{"formula": "Mg5ZnS2Te4", "sg": "P3m1", "xc": "SOGGA", "lowest ω_opt(Γ) (< 0 if imaginary) [cm-1]": 21.50, "mean high-frequency relative permittivity": 5.771, "mean long-wavelength refractive index": 2.402}
{"formula": "CoCu3Ni4", "sg": "P4/mmm", "xc": "SevenNet-l3i5 (machine-learned potential)", "lowest ω_opt(Γ) (< 0 if imaginary) [cm-1]": 68.42}
{"formula": "InSeO3F", "sg": "P-1", "xc": "SevenNet-l3i5+D3(BJ) (machine-learned potential)", "lowest ω_opt(Γ) (< 0 if imaginary) [cm-1]": 61.27}
{"formula": "Rb2TeO4", "sg": "I4/mmm", "xc": "GGA-PBEsol", "lowest ω_opt(Γ) (< 0 if imaginary) [cm-1]": 95.19, "mean high-frequency relative permittivity": 3.798, "mean long-wavelength refractive index": 1.949}
{"formula": "iridium diboride (IrB2)", "sg": "Pmmn", "xc": "GGA-PBEsol", "lowest ω_opt(Γ) (< 0 if imaginary) [cm-1]": 63.53}
{"formula": "cubic Laves phase YCo2", "sg": "Fd-3m", "xc": "GGA-PBEsol", "lowest ω_opt(Γ) (< 0 if imaginary) [cm-1]": 113.6}
{"formula": "NiAg", "sg": "Pmma", "xc": "GGA-PBEsol", "lowest ω_opt(Γ) (< 0 if imaginary) [cm-1]": 82.33}
{"formula": "C16H22Br6F2As2Sn", "sg": "P-1", "xc": "HSE06+D3(BJ)", "lowest ω_opt(Γ) (< 0 if imaginary) [cm-1]": 23.02}
{"formula": "WS2", "case": "sheet, +0.5% biaxial strain in its plane", "xc": "GGA-PBEsol", "lowest ω_opt(Γ) (< 0 if imaginary) [cm-1]": 293.8}
{"formula": "sodium pyrosilicate (Na6Si2O7)", "sg": "C2/m", "xc": "MACE-MPA-0 (machine-learned potential)", "lowest ω_opt(Γ) (< 0 if imaginary) [cm-1]": -35.12}
{"formula": "In7NP3As3", "sg": "R3m", "xc": "SevenNet-0 (machine-learned potential)", "lowest ω_opt(Γ) (< 0 if imaginary) [cm-1]": 18.93}
{"formula": "CdHg2ZnTe4", "sg": "P-4m2", "xc": "GGA-PBEsol", "lowest ω_opt(Γ) (< 0 if imaginary) [cm-1]": 24.07}
{"formula": "Fe5Pb2Ge", "sg": "I4/mmm", "xc": "SevenNet-0 (machine-learned potential)", "lowest ω_opt(Γ) (< 0 if imaginary) [cm-1]": -123.7}
{"formula": "Zn6Te5O", "sg": "I222", "xc": "MACE-MPA-0 (machine-learned potential)", "lowest ω_opt(Γ) (< 0 if imaginary) [cm-1]": 50.18}
{"formula": "Ge3Sn2Se2Te3", "sg": "C2/m", "xc": "GGA-PBEsol", "lowest ω_opt(Γ) (< 0 if imaginary) [cm-1]": -69.74}
{"formula": "NaInSe2", "sg": "R-3m", "xc": "GGA-PBEsol", "lowest ω_opt(Γ) (< 0 if imaginary) [cm-1]": 93.47}
{"formula": "MnFe2Ga3", "sg": "Cmmm", "xc": "PET-OMat-S (machine-learned potential)", "lowest ω_opt(Γ) (< 0 if imaginary) [cm-1]": 142.1}
{"formula": "Rb2Cd2SbBi", "sg": "P4mm", "xc": "GGA-PBEsol", "lowest ω_opt(Γ) (< 0 if imaginary) [cm-1]": 30.59}
{"formula": "Ga8P4As3Sb", "sg": "P3m1", "xc": "MACE-MPA-0 (machine-learned potential)", "lowest ω_opt(Γ) (< 0 if imaginary) [cm-1]": 29.93}
{"formula": "MgPtO3", "sg": "P6322", "xc": "GGA-PBEsol", "lowest ω_opt(Γ) (< 0 if imaginary) [cm-1]": 140.1, "mean high-frequency relative permittivity": 5.339, "mean long-wavelength refractive index": 2.311, "birefringence (ne − no)": 0.592}
{"formula": "Sc4FeIr", "sg": "P4/mmm", "xc": "PET-OMat-S (machine-learned potential)", "lowest ω_opt(Γ) (< 0 if imaginary) [cm-1]": 52.55}
{"formula": "K3Rb3H4Br2", "sg": "C2", "xc": "HISS", "lowest ω_opt(Γ) (< 0 if imaginary) [cm-1]": 13.33}
{"formula": "FeCo2Ni", "sg": "I-4m2", "xc": "MEAM (force field)", "lowest ω_opt(Γ) (< 0 if imaginary) [cm-1]": 187.4}
{"formula": "CaSr4O5", "sg": "C2/m", "xc": "PET-MAD-S 1.6 (machine-learned potential)", "lowest ω_opt(Γ) (< 0 if imaginary) [cm-1]": 105.5}
{"formula": "Y3AsOS2", "sg": "C2/m", "xc": "MACE-MPA-0 (machine-learned potential)", "lowest ω_opt(Γ) (< 0 if imaginary) [cm-1]": 62.12}
{"formula": "TaNbRh6", "sg": "P4/mmm", "xc": "PET-OMAD-S (machine-learned potential)", "lowest ω_opt(Γ) (< 0 if imaginary) [cm-1]": 123.5}
{"formula": "Hf2FeIn", "sg": "P4/mmm", "xc": "HSE", "lowest ω_opt(Γ) (< 0 if imaginary) [cm-1]": 67.72}
{"formula": "Co2AgGe4", "sg": "R-3m", "xc": "PET-OMat-S (machine-learned potential)", "lowest ω_opt(Γ) (< 0 if imaginary) [cm-1]": 64.01}
{"formula": "Hf3Ga3Al2", "sg": "Pmmm", "xc": "HSEsol", "lowest ω_opt(Γ) (< 0 if imaginary) [cm-1]": 94.38}
{"formula": "Na2TlNbO4", "sg": "I-42m", "xc": "MACE-MPA-0+D3(BJ) (machine-learned potential)", "lowest ω_opt(Γ) (< 0 if imaginary) [cm-1]": 37.05}
{"formula": "In5Al2Sb7", "sg": "I-4m2", "xc": "PET-OMat-S (machine-learned potential)", "lowest ω_opt(Γ) (< 0 if imaginary) [cm-1]": 28.15}
{"formula": "C26H8I2F14N2O4", "sg": "P-1", "xc": "HSE06+D3(BJ)", "lowest ω_opt(Γ) (< 0 if imaginary) [cm-1]": 26.62}